{"formula": "a-In–Ga–Zn–O with cation ratio In:Ga:Zn = 1:4:1", "case": "O atom (bonded to 2 Ga and 1 Zn at 1.82 to 2.02 Å), defect-free, quenched sample 7", "xc": "HSE06 on r²SCAN geometries", "remark": "such values missed their lab check; a learned potential made the glass", "electric quadrupole coupling constant C_Q of the O-17 nucleus [MHz]": 6.47}
{"formula": "interstitial Cl in amorphous Ga-Zn oxide (Ga:Zn = 1:2)", "case": "mean over sites", "xc": "DD-PBE0 + transition-state theory with r²SCAN prefactors", "remark": "a learned potential made the glass; not checked against measurements; a lower hop is often missed; one hop doesn't show how mobile it is", "log10 ν for the lowest-barrier Cl move to another site, ν in s⁻¹, q = -1, at 100 °C": 0.7, "log10 ν for the lowest-barrier Cl move to another site, ν in s⁻¹, q = -1, at 250 °C": 4.1, "log10 ν for the lowest-barrier Cl move to another site, ν in s⁻¹, q = -1, at 400 °C": 6.0}
{"formula": "entrance-channel complex of the gas-phase WHBr4 + BH3 → WH2Br3 + BH2Br exchange reaction", "case": "doublet", "xc": "ωB97X-D3(BJ) (ωB97X-V for some structures)", "entropy with respect to the infinitely separated reactants (298 K, 1 bar) [J/(mol K)]": -149.1}
{"formula": "a-In–Ga–Zn–O with cation ratio In:Ga:Zn = 1:3:2", "case": "In atom (bonded to 6 O; 3.62 Å from the defect) at an O vacancy holding one H (charge -1; as H on metal; the missing O was bonded to 2 Ga and 1 Zn; nearest metals Ga at 1.6 Å, Zn at 1.7 Å, Ga at 1.9 Å, Ga at 2.9 Å and Zn at 3.4 Å)", "xc": "LAK on r²SCAN geometries", "remark": "such values missed their lab check, which had only other elements; a learned potential made the glass; it may ionize in a larger cell; metals trap two of the electrons, and in HSE06 such forms are almost never as stable as charge +1", "¹¹⁵In nuclear quadrupole coupling constant (C_Q) [MHz]": 124}
{"formula": "O-covered Mo(110) (0.50 ML, threefold sites, 2×1)", "case": "surface Mo atom (bonded to O and 10 Mo, and to Cl of the adsorbate; 1.1 Å below the adsorbate-free surface's top heavy atom; one of 3 alike) beside intact adsorbed WCl5, coverage 0.89 per nm²", "xc": "r²SCAN ΔSCF on r²SCAN+rVV10 geometries", "remark": "its lab check passed, but had no case like this; partly dissociated, with a bond stretched by over 18%; at best metastable, as a reacted form is lower", "initial-state part of BE(Mo 3d5/2) − BE(substrate Mo 3d5/2) [eV]": 0.32}
{"formula": "Cl/Si(111) with one Cl atop every surface Si atom", "case": "one impact of a neutral 25 eV Ar atom, incident along the normal, on a line that passes 1.72 Å from Cl 2.1 Å above the top and 1.72 Å from Si at the top, slab at 0 K, depths below the host's highest atom, negative above it", "xc": "r²SCAN molecular dynamics", "remark": "one trajectory, not a mean", "instantaneous penetration depth of the projectile at 1.2 fs [Å]": -5.33, "instantaneous penetration depth of the projectile at 7.1 fs [Å]": -4.68, "instantaneous penetration depth of the projectile at 13 fs [Å]": -4.03, "instantaneous penetration depth of the projectile at 19.1 fs [Å]": -3.39, "instantaneous penetration depth of the projectile at 25.7 fs [Å]": -2.75, "instantaneous penetration depth of the projectile at 32.9 fs [Å]": -2.12}
{"formula": "a-HfO2 functionalized with OH at 6.7 groups/nm²", "case": "Hf atom (in C4H12HfN2; bonded to 2 N, and to 4 O of the surface) of the adsorbed product of the step O-H* + O-Hf(NMe2)3* → (O)2Hf(NMe2)2* + HNMe2 (earlier: Hf(NMe2)4 binds at O-H and loses NMe2 as HNMe2), coverage 0.84 per nm²", "xc": "HSE06 ΔSCF on r²SCAN+rVV10 geometries", "remark": "not checked against measurements; one small patch, and a learned potential made the glass; the product may have lower forms; less sure for a transition metal in a compound", "change in hafnium 4f7/2 binding energy from Hf bound to 4 N in tetrakis(dimethylamino)hafnium gas [eV]": 0.04}
{"formula": "non-crystalline In-Ga oxide of metal composition In:Ga = 1:5", "case": "O atom (bonded to 1 In and 2 Ga; 3.26 Å from the defect) at an O vacancy holding two H (charge +2; as one H on metal and a hydroxyl; the missing O was bonded to 1 In and 2 Ga; nearest metals Ga at 1.8 Å, Ga at 1.9 Å, In at 2.5 Å, Ga at 3.2 Å and Ga at 3.6 Å)", "xc": "LAK on r²SCAN geometries", "remark": "such values missed their lab check; a learned potential made the glass; the sign means little, as η is near 1", "electric quadrupole coupling constant C_Q of the O-17 nucleus [MHz]": 3.87}
{"formula": "non-crystalline In-Zn oxide of metal composition In:Zn = 1:2", "case": "O atom (bonded to 2 In and 2 Zn; 2.72 Å from the defect) at an O vacancy holding one H (charge +1; as H on metal; the missing O was bonded to 1 In and 3 Zn; nearest metals Zn at 1.7 Å, Zn at 2.0 Å, Zn at 2.3 Å, In at 2.8 Å and In at 3.1 Å)", "xc": "HSE06 on r²SCAN geometries", "remark": "such values missed their lab check; a learned potential made the glass; includes a lasting rearrangement of the glass", "electric quadrupole coupling constant C_Q of the O-17 nucleus [MHz]": 2.77}
{"formula": "a-In–Ga–Zn–O with cation ratio In:Ga:Zn = 2:3:1", "case": "In atom (bonded to 5 O at 2.06 to 2.27 Å), defect-free, quenched sample 6", "xc": "r2SCAN meta-GGA", "remark": "such values missed their lab check, which had only other elements; a learned potential made the glass", "¹¹⁵In nuclear quadrupole coupling constant (C_Q) [MHz]": -222, "EFG asymmetry parameter η": 0.40}
{"formula": "zircon-type ZrSiO4", "case": "tungsten-on-zirconium substitution (W_Zr)", "xc": "HSE06 hybrid DFT", "FWHM at 300 K of the luminescence from electron capture by a centre of charge +2 [eV]": 0.74}
{"formula": "tungsten disilicide", "sg": "No. 139", "case": "gallium-on-tungsten substitution (Ga_W)", "xc": "r2SCAN meta-GGA", "Bader charge on Ga [e]": 0.43, "μ(Ga) [μB]": 0, "relaxation volume [Å3]": 4.7, "shortest Ga-Si interatomic distance [Å]": 2.65, "shortest Ga-W interatomic distance [Å]": 3.18}
{"formula": "surface reaction Al(CH3)2F* → Al(CH3)F* + CH3* over Al-terminated D0_23-ZrAl3(110)", "xc": "harmonic transition-state theory on r²SCAN+rVV10//rev-vdW-DF2", "remark": "the same calculation in rev-vdW-DF2 missed its lab check on barriers", "log10 of the forward rate constant in s⁻¹ at 200 °C": 12.4, "log10 of the forward rate constant in s⁻¹ at 300 °C": 12.5, "log10 of the forward rate constant in s⁻¹ at 400 °C": 12.5, "log10(k_rev/s⁻¹) at 300 °C, per site at unit coverages": 11.9, "log10 of the fraction of gas-phase collisions with the surface that lead to reaction at 300 °C": 0.0}
{"formula": "non-crystalline In-Ga oxide of metal composition In:Ga = 3:1", "case": "O atom (bonded to 2 In and 2 Ga; 3.26 Å from the defect) at an O vacancy (charge 0; the missing O was bonded to 2 In and 1 Ga; nearest metals In at 1.6 Å, Ga at 1.6 Å, In at 2.3 Å, In at 3.2 Å and Ga at 3.5 Å)", "xc": "LAK on r²SCAN geometries", "remark": "such values missed their lab check; a learned potential made the glass", "electric quadrupole coupling constant C_Q of the O-17 nucleus [MHz]": 2.73}
{"formula": "reaction Co(Me-amd)2* + H* → Co(Me-amd)* + HMe-amd* on Si-terminated CoSi2(111) precovered with 8.1 H per nm²", "case": "1.49 nm² cell, HMe-amd: N,N'-dimethylacetamidine, Me-amd: N,N'-dimethylacetamidinate", "xc": "rev-vdW-DF2", "remark": "the layer has a lower arrangement that the search missed", "Co-N bond length in the transition state (breaking bond) [Å]": 2.12, "N-H separation at the saddle point for the nascent bond [Å]": 1.33, "ν_imag of the transition state (magnitude, slab frozen) [cm-1]": 988, "q_ads(TS), net Bader charge [e]": -0.92, "ZPE(TS) − ZPE(reactant state) [eV]": -0.07}
{"formula": "wurtzite-structure GaN containing 16.7 at.% zinc and 16.7 at.% titanium relative to total cations", "case": "(0001) film at -2% biaxial strain, one quasi-random Ga32Zn8Ti8N48 cell, uniform polarization reversal through the layered hexagonal structure", "xc": "r²SCAN+rVV10", "average anion displacement relative to the cations [Å]": 1.345, "mean effective charge of an anion over its switching displacement [e]": -2.90}
{"formula": "cubic SrTiO3 (Pm-3m) with Nb on 3.7% of the Ti sites (6.2×10²⁰ cm⁻³)", "case": "periodic array of neutral dopants, at the undoped r2SCAN lattice, no spin-orbit coupling", "xc": "LAK on r²SCAN geometries", "remark": "not checked against measurements; forms that distort the whole host were lower", "rigid-band EF − E_CBM of the pure host at equal electron concentration [eV]": 0.108, "Fermi-level density of states N(EF) for the same number of electrons in rigid host bands [per eV per cm³]": 9.5e+21}
{"formula": "Sc-doped orthorhombic Pbcn HfO2 with 6.25% of cation sites doped and charge-compensating O vacancies on 1.56% of O sites", "case": "clamped to the polar phase's (001) plane at 0% biaxial strain, in its own lowest orientation, one quasi-random Hf30Sc2O63 cell", "xc": "GGA-PBEsol", "remark": "not checked against measurements", "shortest edge length of the pseudo-cubic unit cell [Å]": 5.017, "pseudocubic lattice parameter bpc, with apc ≤ bpc ≤ cpc [Å]": 5.221, "largest pseudocubic lattice parameter [Å]": 5.584}
{"formula": "a-In–Ga–Zn–O with cation ratio In:Ga:Zn = 2:1:1", "case": "O atom (bonded to 1 In and 2 Ga; 3.60 Å from the defect) at an O vacancy with one H 3.4 Å away (charge -1; as H on metal; the missing O was bonded to 3 In and 1 Zn; the metals nearest to the vacant site are Ga at 1.6 Å, In at 1.7 Å, In at 2.4 Å, Zn at 3.0 Å and In at 3.6 Å)", "xc": "r2SCAN meta-GGA", "remark": "such values missed their lab check; a learned potential made the glass; metals trap two of the electrons, and in HSE06 such forms are almost never as stable as charge +1", "electric quadrupole coupling constant C_Q of the O-17 nucleus [MHz]": 5.97, "EFG asymmetry parameter η": 0.24}
{"formula": "WO3 in the amorphous state", "case": "reaction W-O + HF → W-F + H-O of one molecule with one W-O bond, at one 1.69 Å bond picked as typical, with the attacked W bonded to 6 O, and the leaving O to 1 W", "xc": "PBE0-D3(BJ) on r²SCAN+rVV10 geometries", "remark": "a learned potential made the glass; its cells are open ones, with large voids", "computed Eg(Γ) before the molecule arrives [eV]": 4.34, "computed cell bandgap at the Γ point with the molecule adjacent, prior to reaction [eV]": 4.34}
{"formula": "aqueous H2O2/F⁻ oxidation of the Si-Ge bond in a Si(GeH3)3-GeH3 cluster representing SiGe", "case": "3 further explicit waters, etchant at 1 mol/L, its parts already together, multistep oxidation", "xc": "ωB97M-V/SMD//B3LYP-D4", "remark": "this method missed its lab check", "Gibbs free energy of the reactant complex relative to the separated reactants at 25 °C [kJ/mol]": 22.4, "relative Gibbs free energy of TS1 (Si-O bond forming and 2 H transfers, 25 °C, separated reactants set to zero) [kJ/mol]": 86.6, "relative Gibbs energy of the intermediate adduct (25 °C, separated reactants taken as zero) [kJ/mol]": 77.8, "ΔG(isolated reactants → TS2) at 25 °C (Ge-O formation, Si-Ge and O-O cleavage and H transfer in TS2) [kJ/mol]": 118.1, "ΔG of the product complex vs. separated reactants (25 °C) [kJ/mol]": -387.2}
{"formula": "reaction SiH3Cl* → SiH2Cl* + H* on Si-terminated PtSi(011) (axes b < a < c) precovered with 3.8 CH2CHCH2 per nm²", "case": "1.58 nm² cell", "xc": "harmonic transition-state theory on RPBE//rev-vdW-DF2", "remark": "the reactant is unbound in this method, so this means little", "log10 of the forward rate constant in s⁻¹ at 200 °C": 3.9, "log10 of the forward rate constant in s⁻¹ at 300 °C": 5.2, "log10 of the forward rate constant in s⁻¹ at 400 °C": 6.1}
{"formula": "surface of dried amorphous SiO2, with exposed Si atoms under strain and 1.4 free OH per square nanometre", "case": "Si atom (bonded to H and 3 N) of intact adsorbed SiH(NMe2)3, coverage 0.69 per nm²", "xc": "r²SCAN ΔSCF on r²SCAN+rVV10 geometries", "remark": "its lab check passed, but had no case like this; one small patch, and a learned potential made the glass; the surface is metastable, as it has a lower form; at best metastable, as a reacted form is lower", "BE(Si 2p3/2) relative to E_vac of the surface prior to adsorption (single-line experimental calibration) [eV]": 107.52, "Si 2p3/2 core-level shift with respect to the substrate line [eV]": -1.29, "initial-state part of BE(Si 2p3/2) − BE(substrate Si 2p3/2) [eV]": -0.80, "relaxation contribution to the Si 2p3/2 chemical shift with respect to the substrate peak [eV]": -0.49}
{"formula": "gas-phase dissociation Fe(dmbd)(CO)3 → Fe(dmbd)(CO)2 + CO", "case": "dmbd: 2,3-dimethylbutadiene", "xc": "PBE0-D3(BJ)//ωB97X-D3(BJ)", "remark": "not checked against measurements; the double hybrid and the other functionals disagree; a ground state's spin is unsure", "BDE(0 K) [eV]": 1.83}